First-principles data

crystal, space group, case, functional, remark, result
gas-phase oxidative-addition pathway from RhCl3 + HBr to RhHBrCl3, -, -, ωB97X-D3(BJ), -, Br–H interatomic distance for the bond undergoing reaction in the second reactant 1.42 angstrom; Mayer's bond order for the reacting bromine-hydrogen bond in the second-listed reactant 0.99; Hirshfeld partial charge on the Br atom of the second reactant -0.10 e
rutile SnO2(110) fluorinated to a coverage of 9.3 F atoms/nm², -, "reaction Sn(N2H4)* + N2H4(g) → Sn(N2H4)2* at a top Sn atom (originally bonded to 5 O and 1 F), 1.29 nm² cell", HSE06-D3(BJ)//r2SCAN+rVV10, not checked against measurements; a state may be metastable; sensitive to the slab's thickness, ΔE_rxn for the ligand-uptake step 0.53 eV
reaction H2O2 + Si(OH)3(SiH(SiH3)2) → H2O + Si(OH)3(OSiH(SiH3)2) in aqueous solution, -, "undissociated molecules at 1 mol/L in pure water, no explicit solvent", LC-ωPBE-D3(BJ)/SMD//B3LYP-D4, checked against only a few measurements, reaction Gibbs energy Δ_rG at 25 °C -509.3 kJ/mol
baddeleyite-type HfO2, -, "substitutional tantalum impurity at the hafnium site complexed with interstitial hydrogen (Ta_Hf–H_i), net spin 0 μB at charge +2 and 1 μB at charge +1, in a metastable form at charge +1", DD-r2SCAN, one charge is never the lowest (negative U); the pair isn't bound at some charges; the host also self-traps holes; such values missed their lab check, emission linewidth at 0 K for hole capture by the +1 charge state 0.58 eV
4H-SiC, P63mc, "N on C's site next to interstitial N, 4H polytype, charge +1, Cs symmetry, atom: the defect's N nearest to Si, with 4 Si as neighbours", r2SCAN, -, on-site force constant along the stiffest axis (all other atoms fixed) 27.0 eV/Å²; middle eigenvalue of the on-site force-constant matrix with all other atoms held fixed 19.3 eV/Å²; on-site force constant along the softest direction (all other atoms fixed) 16.8 eV/Å²
amorphous oxide with a metal composition of In:Ga:Zn = 2:3:1, -, "O atom (bonded to 1 In and 2 Ga; 2.83 Å from the defect) at interstitial H (charge -1; as a hydroxyl; nearest metals Ga at 2.4 Å, Ga at 2.5 Å, In at 2.6 Å, Ga at 2.8 Å and In at 3.2 Å)", r2SCAN, "such values missed their lab check; a learned potential made the glass; the structure isn't a minimum in HSE06; metals trap two of the electrons, and in HSE06 such forms are almost never as stable as charge +1", ¹⁷O QCC (C_Q) 5.02 MHz; EFG asymmetry parameter η 0.21
"(001) face of silicon (2×1 structure, rest of the surface covered with H)", -, "band of the Si-Cl stretch of Cl bonded to Si (one mode per cell) at the reacting site before the step Cl* + H* → HCl(g) (with one atom from each of two neighbouring top atoms that aren't dimerised (SiH-Cl and GeH-H); each site atom also has an outer H), 2.4 nm² cell", rev-vdW-DF2, not checked against measurements, out-of-plane IR intensity per cell 22 km/mol
Al3Zr, No. 139, "interstitial oxygen complexed with a vacant aluminum site (O_i–Va_Al), vacancy on the 4e Al site, D023 structure", LAK + defect scattering theory, not checked against measurements, direction-averaged residual resistivity per atomic percent in the dilute limit 52.4 μΩ cm per at.%
reaction TiCpCl3* + SiCl3* → TiCpCl2* + SiCl4* on Si-terminated C49-TiSi2(021) (axes a < c < b), -, -, rev-vdW-DF2, "a lower path, on which other bonds change too, may exist", "Ti-Cl separation at the saddle point for the dissociating bond 2.52 angstrom; Cl-Si bond length in the transition state (forming bond) 2.29 angstrom; rigid-slab imaginary frequency at the first-order saddle point, given as a positive number 113 cm-1; net charge on the adsorbate at the saddle point (Bader partitioning) -0.13 e; zero-point energy correction to the forward activation energy 0.01 eV"
polar orthorhombic (Pca21) Hf0.5Zr0.5O2 with Ca on 6.25% of the cation sites and compensating vacancies on 3.12% of the O sites, -, "(111) film at 0% biaxial strain, one quasi-random Hf15Zr15Ca2O62 cell, uniform polarization reversal through the tetragonal structure", r2SCAN+rVV10, this method missed its lab check; the tetragonal structure is distorted; real films switch at far lower fields, "intrinsic coercive field for forward switching, from the steepest slope of the energy path 12.1 MV/cm; E_c (intrinsic, max. path slope, backward) 8.3 MV/cm"
VC, No. 225, "in tension along [111], other stresses relaxed", RPBE, -, true tensile stress at 1% strain 4.53 GPa; true tensile stress at 2.5% strain 11.3 GPa; true tensile stress at 5% strain 21.9 GPa; true tensile stress at 7.5% strain 31.8 GPa
α-cristobalite SiO2(101) with 4.9 single Si-OH groups per nm², -, "etch step (*O)3SiF + HF(g) + NH3(g) → (*O)2SiF2 + *OH + NH3(g) (HF breaking the Si-O back bond, with NH3 as the proton's relay), 1.63 nm² cell", rev-vdW-DF2//r2SCAN+rVV10, not checked against measurements; a proton is already shared or passed in the adsorbed state, E_ads of both molecules together before reaction (negative if bound) -1.62 eV
bare InAs(110), -, "etch step *InCl + HCl(g) → *InCl-Cl + H (on 1 As), where Cl is shared with In (HCl splitting its H-Cl bond; once the site has reacted with 1 HCl), 1.57 nm² cell", rev-vdW-DF2//r2SCAN+rVV10, not checked against measurements; a barrierless path may exist; the molecule first splits at other atoms, activation barrier from an intermediate 0.60 eV; energy of the transition state with respect to the infinitely separated reactants -0.34 eV; reverse barrier from an intermediate 0.46 eV
Pd2Al3, No. 164, "substrate-free layer, 1.05 nm thick, parallel to the (11-20) plane, 5 atomic layers, 300 K, current along [1-100]", PBEsol + non-self-consistent spin-orbit coupling on rescaled r2SCAN geometries, not checked against measurements, G_ball/W 6.32 G₀/nm; area-normalized ballistic conductance 0.466 ×10¹⁵ S/m²; per-area ballistic conductance ratio (G/A)/(G/A)_bulk 0.822; conductivity relative to bulk at the same constant relaxation time 0.479
"2×1-reconstructed Si0.5Ge0.5(100) with one H on each dimer atom, modified by H-to-Cl replacement at 1.6 per nm²", -, "recoil ejection of SiCl from the surface, kick along the outward normal to the group SiCl as a whole, which has 3 Si-Ge bonds to the surface and whose Si lies 1.94 Å below the highest atom, 1.22 nm² cell at 0 K", r2SCAN molecular dynamics, not checked against measurements, est. post-escape outward K.E. of SiCl (recoil energy 8.05 eV) 0.20 eV; est. post-escape outward K.E. of SiCl (recoil energy 8.493 eV) 0.89 eV
ligand exchange Rh(acac)(COD) + SiCl4 → Rh(COD)Cl + SiCl3OC(CH3)(CHC(CH3)(O)) in the gas phase, -, "acac: acetylacetonate, cod: 1,5-cyclooctadiene", ωB97M-V//ωB97X-D3(BJ), -, Eckart tunnelling correction κ for the highest-energy TS at 100 °C 1; Eckart tunnelling correction κ for the highest-energy TS at 200 °C 1; Eckart tunnelling correction κ for the highest-energy TS at 300 °C 1; Eckart tunnelling correction κ for the highest-energy TS at 400 °C 1